Calculated properties

With r2SCAN + a Boltzmann size-effect model, we obtain for C15 CaAl2 ((111) single crystal, transport along [10-1], fully diffuse surface scattering (p = 0)) (remark: not checked against measurements; its bulk resistivity comes from a calculation that missed its lab check) a square-wire resistivity at 295 K (5 nm wide) of 25.6 μΩ cm, a square-wire resistivity at 295 K (10 nm wide) of 18.4 μΩ cm and a square-wire resistivity at 295 K (20 nm wide) of 14.3 μΩ cm.

With ωB97M-V//PBE0-D3(BJ), we obtain for the gas-phase reaction Pb(OMe)2 → Pb(OMe) + OMe (remark: not checked against measurements) a bond dissociation enthalpy at 298 K of 263.5 kJ/mol, a Gibbs energy of reaction at 298 K and 1 bar of 217 kJ/mol, a Gibbs energy of reaction at 500 K and 1 bar of 183 kJ/mol and a Gibbs energy of reaction at 700 K and 1 bar of 149 kJ/mol.